Crystal & Symmetry & Case & Method & Remark & Result \\
\hline
MoW$_9$Ta$_2$ & - & (10-10) slab, around 8 Å thick, {211} surface in the parent cubic setting, substitutional Re on the outermost W sites & HSE06 & - & near-Fermi-level density of states (DOS, window half-width ≈ 0.2 eV) 0.602 states/eV per atom \\
Al$_3$Ga$_2$In$_2$As$_7$ & Cm & - & HSE06 & - & theoretical max. energy gap near E$_F$ 1.133 eV; theoretical E$_{LUMO}$ − E$_{HOMO}$ 1.133 eV \\
La2Au & Pnma & Ag substituting for Au, 1 in 8 & SOGGA11 & - & near-Fermi-level density of states (DOS, window half-width ≈ 0.4 eV) 1.003 states/eV per atom \\
TaZrScO$_6$ & P4$_2$nm & $\mathrm{v_{Ta}}^{0}$, 36-atom simulation cell, with respect to the elemental phases & r2SCAN+rVV10 & doubtful: it includes the strain energy of another functional's geometry & defect formation energy 18.98 eV \\
Cd$_5$S$_2$Te$_3$ & Imm2 & - & PBEsol & doubtful: the gap is so narrow that the bands may be inverted & harmonic average of the effective mass of holes over crystal directions 0.398 m_0 \\
Sc8Te5S3Se2 & P1 & - & r2SCAN & - & near-Fermi-level density of states (DOS, window half-width ≈ 0.4 eV) 0.467 states/eV per atom; energy of mixing ΔE$_{mix}$ (reference states: Sc$_4$Te$_4$Se and Sc$_4$S$_4$Se, both in space group C2/m) 47.04 meV atom⁻¹ \\
WC-type ruthenium monoboride & - & - & HSE06 & doubtful: it includes the strain energy of another functional's geometry & enthalpy of formation -0.46 eV/atom \\
Ni$_5$Mn (010) & Cmmm & 5.2 Å slab & HSE06 & - & net magnetization 1.37 μB/atom \\